First-principles data

[r2SCAN+rVV10] F-adsorbed Ir(100) (θ = 0.9 F/nm², initially adsorbate-free surface), simulation cell with a 1.18 nm² cross-section parallel to the surface (remark: from a provisional projection): mean F-Ir ICOHP (added F bonded to 2 Ir) = -2.18 eV, mean F-Ir bond order ICOBI (added F bonded to 2 Ir) = 0.25